HSE06//r2SCAN+rVV10 predicts that bixbyite-type Y$_2$O$_3$(111) prehydroxylated with 3.1 OH/nm² in bridge sites, after uptake of 4.1 HCl/nm² (surface unit cell of 1.94 nm²) (remark: a rebuilt layer, which a real surface needn't reach) has a shift of the vacuum level from the unmodified surface (against the potential deep in the slab) of 1.03 eV.
RPBE//r2SCAN+rVV10 predicts that the initially bare Cu$_2$O(111) surface at HCl coverage of 7.3 nm⁻² (surface unit cell of 1.24 nm²) (remark: a rebuilt layer, which a real surface needn't reach) has a shift of the vacuum level from the unmodified surface (against the potential deep in the slab) of 0.29 eV.
HSE06//r2SCAN+rVV10 predicts that the (000$\bar{1}$) face of 4H-SiC with one H on each top C atom, after adsorbing 4.1 H atoms per nm² (surface unit cell of 0.98 nm²) (remark: a rebuilt layer, which a real surface needn't reach; on the hexagonally stacked one of this polytype's two terraces; r2SCAN+rVV10 missed its lab check on level shifts) has a shift of the vacuum level from the unmodified surface (against the potential deep in the slab) of 0.45 eV.
HSE06//r2SCAN+rVV10 predicts that InGaZnO$_4$ (amorphous, initially bare) after 2-for-1 substitution of Cl for O at 6.0 O sites per square nanometer (surface unit cell of 1.16 nm²) (remark: a rebuilt layer, which a real surface needn't reach; one patch of a glass that a learned potential made) has a shift of the vacuum level from the unmodified surface (against the potential deep in the slab) of 1.47 eV.